- a-Ge8Sb55S37: r2SCAN+rVV10 (remark: a learned potential made the glass; this method failed its lab check; its conductivities tend to be low) Allen-Feldman thermal conductivity at 300 K 0.160 W/(m K), thermal diffusivity at 300 K 0.119 mm²/s
- amorphous Sb48Ge12Te40: r2SCAN+rVV10 (remark: a learned potential made the glass; this method failed its lab check; its conductivities tend to be low) Allen-Feldman thermal conductivity at 300 K 0.151 W/(m K), thermal diffusivity at 300 K 0.125 mm²/s
- a-Zr0.55Si0.37La0.08O1.401N0.372: r2SCAN+rVV10 (remark: a learned potential made the glass; this method failed its lab check; its conductivities tend to be low) Allen-Feldman thermal conductivity at 300 K 0.846 W/(m K), thermal diffusivity at 300 K 0.374 mm²/s
- amorphous 76Ta2O5·24La2O3: r2SCAN+rVV10 (remark: a learned potential made the glass; this method failed its lab check; its conductivities tend to be low) Allen-Feldman thermal conductivity at 300 K 0.674 W/(m K), thermal diffusivity at 300 K 0.305 mm²/s
- amorphous Zr45Sr33Al17La5 oxynitride with 38% N: r2SCAN+rVV10 (remark: a learned potential made the glass; this method failed its lab check; its conductivities tend to be low) Allen-Feldman thermal conductivity at 300 K 0.727 W/(m K), thermal diffusivity at 300 K 0.352 mm²/s
- amorphous 52.2Ta2O5-20.4Sc2O3-23TiO2-4.4La2O3 (mol%): r2SCAN+rVV10 (remark: a learned potential made the glass; this method failed its lab check; its conductivities tend to be low) Allen-Feldman thermal conductivity at 300 K 0.781 W/(m K), thermal diffusivity at 300 K 0.330 mm²/s
- amorphous Hf58Sr42 oxynitride with 35% N: r2SCAN+rVV10 (remark: a learned potential made the glass; this method failed its lab check; its conductivities tend to be low) Allen-Feldman thermal conductivity at 300 K 0.661 W/(m K), thermal diffusivity at 300 K 0.313 mm²/s
- amorphous 20.4Ga2O3-20.4In2O3-40.8SiO2-18.3ZnO (mol%): r2SCAN+rVV10 (remark: a learned potential made the glass; this method failed its lab check; its conductivities tend to be low) Allen-Feldman thermal conductivity at 300 K 0.687 W/(m K), thermal diffusivity at 300 K 0.294 mm²/s
- a-Ge27Te36Se27S10: r2SCAN+rVV10 (remark: a learned potential made the glass; this method failed its lab check; its conductivities tend to be low) Allen-Feldman thermal conductivity at 300 K 0.135 W/(m K), thermal diffusivity at 300 K 0.111 mm²/s
- a-Ge32Te30S38: r2SCAN+rVV10 (remark: a learned potential made the glass; this method failed its lab check; its conductivities tend to be low) Allen-Feldman thermal conductivity at 300 K 0.150 W/(m K), thermal diffusivity at 300 K 0.118 mm²/s
- amorphous Si21In11Te68: r2SCAN+rVV10 (remark: a learned potential made the glass; this method failed its lab check; its conductivities tend to be low) Allen-Feldman thermal conductivity at 300 K 0.112 W/(m K), thermal diffusivity at 300 K 0.103 mm²/s
- a-Ge30Te38Se32: r2SCAN+rVV10 (remark: a learned potential made the glass; this method failed its lab check; its conductivities tend to be low) Allen-Feldman thermal conductivity at 300 K 0.132 W/(m K), thermal diffusivity at 300 K 0.108 mm²/s
- amorphous Hf52Al32Zr16 oxide: r2SCAN+rVV10 (remark: a learned potential made the glass; this method failed its lab check; its conductivities tend to be low) Allen-Feldman thermal conductivity at 300 K 0.863 W/(m K), thermal diffusivity at 300 K 0.344 mm²/s
- amorphous Si59H34C7 at 2.000 g/cm³: r2SCAN+rVV10 (remark: a learned potential made the glass; the alloy has partly unmixed; this method failed its lab check; its conductivities tend to be low) Allen-Feldman thermal conductivity at 300 K 0.534 W/(m K), thermal diffusivity at 300 K 0.307 mm²/s
- amorphous As31Sb26S25Se18: r2SCAN+rVV10 (remark: a learned potential made the glass; this method failed its lab check; its conductivities tend to be low) Allen-Feldman thermal conductivity at 300 K 0.158 W/(m K), thermal diffusivity at 300 K 0.112 mm²/s
- amorphous 46.7SnO2-17.3In2O3-16Ga2O3-20SiO2 (mol%): r2SCAN+rVV10 (remark: a learned potential made the glass; this method failed its lab check; its conductivities tend to be low) Allen-Feldman thermal conductivity at 300 K 0.720 W/(m K), thermal diffusivity at 300 K 0.301 mm²/s